compound	symmetry	theory	formation energy [eV/atom]
TiGeMoO₆	C2/m	r2SCAN+U	-2.23
Sr4CoPd3	Amm2	r2SCAN	-0.36
AuSiNS	Pca2₁	r2SCAN+rVV10	-0.60
TiTaBi2	C2/m	r2SCAN+rVV10	-0.11
MgGa2O2	Cm	r2SCAN	-1.85
CaBe(CO₃)₂	C2/c	r2SCAN	-2.23
Sn2MoTe5	P3	r2SCAN+rVV10	-0.21
BaMnRuH₆	P6₃mc	r2SCAN	-0.29
ZnFe₂S₄	Ama2	r2SCAN	-0.59
Cd₂BeTe₃	C2	r2SCAN+rVV10	-0.48
Be₂AlCN	P3m1	r2SCAN	-0.63
K₂MoCrAs₂	P-6	r2SCAN	-0.34
alpha-Sr₂CrO₄	I4/mmm	r2SCAN	-2.81
NaCaCoF6	P-31c	r2SCAN+U	-3.04
MnCoAsF	Pmm2	r2SCAN+rVV10	-1.19
TiTa₃N₆	P-6m2	r2SCAN	-1.22